DFT results

Compound & Case & Theory & Remark & Result & experiment \\
\hline
ScRu on GaN(0001) & - & r²SCAN with HSE06 band edges & this method failed its lab check & Schottky barrier Φ$_n$ 1.04 eV; Schottky barrier Φ$_p$ 2.11 eV & - \\
Sb(0001)/1L-GaSe & - & r²SCAN+rVV10 & - & unrelaxed W$_{sep}$ 0.208 J/m^2; interface distance d 3.585 Å; contact work function 4.250 eV; vacuum level (VL) shift due to the added sheet -0.094 eV & - \\
ZrNi on AlP(001) & - & r²SCAN & - & energy per unit interface area -0.33 J/m^2 & - \\
Pm$\bar{3}$m NbRh$_3$(110)/P$\bar{3}$m1 Ge$_2$Sb$_2$Te$_5$(0001) interface & - & r²SCAN+rVV10 & this method failed a lab check: work of separation & separation work 2.95 J/m^2 & - \\
Pmc2$_1$ ScAlN$_2$(010) [wurtzite (10-10)] covered by R$\bar{3}$m Th$_3$N$_4$(0001) & - & r²SCAN+rVV10 with HSE06 band edges & - & VBM of the film relative to the substrate 0.61 eV; CBM of the film relative to the substrate -1.37 eV & - \\
PdPb$_2$ on an AlGaN$_2$(0001) substrate & - & r²SCAN with HSE06 band edges & this method failed its lab check & Schottky barrier Φ$_n$ 1.47 eV; Schottky barrier Φ$_p$ 2.72 eV & - \\
Ni$_3$Ge on an AlGaAs$_2$(001) substrate & - & r²SCAN & - & energy per unit interface area 1.05 J/m^2 & - \\
Fdd2 Sr3As4(110) on Fm-3m CrN(100) & - & r²SCAN+rVV10 & - & separation work 0.89 J/m^2; shortest nearest-neighbour distance across the interface 2.47 Å; interface dipole potential step ΔV -0.48 eV & - \\
Fd$\bar{3}$m Ge(110) covered by F$\bar{4}$3m GaAs(110) & - & r²SCAN+rVV10 with HSE06 band edges & - & VBM of the film relative to the substrate -0.58 eV & the interface of Ge with GaAs: valence band offset = 0.5 eV (in size, (111) face, GaAs 2x2 starting surface) \\
Al substituting for Ge or Si at the Si$_{0.5}$Ge$_{0.5}$/Si(001) heterointerface & 1.69×10¹⁴ per cm² & HSE06 & the alloy is an ordered stand-in & segregation energy from bulk Si -0.35 eV; energy of segregation to the interface from within Si$_{0.5}$Ge$_{0.5}$ 0.07 eV; partitioning energy (bulk Si$_{0.5}$Ge$_{0.5}$ minus bulk Si) -0.42 eV & - \\
film of P6$_3$/mmc Zr$_3$Al$_3$C$_5$(0001) on Fm$\bar{3}$m MgO(100) & - & r²SCAN+rVV10 with HSE06 band edges & this method failed a lab check: a barrier's change between two metals on one substrate & Schottky barrier Φ$_n$ 3.71 eV; Schottky barrier Φ$_p$ 2.99 eV & - \\
Pm$\bar{3}$m Ti$_3$AlN(111)/C2/c SnNb$_2$O$_6$(100) interface & - & r²SCAN+rVV10 & - & shortest nearest-neighbour distance across the interface 2.00 Å; interface dipole potential step ΔV 0.97 eV & - \\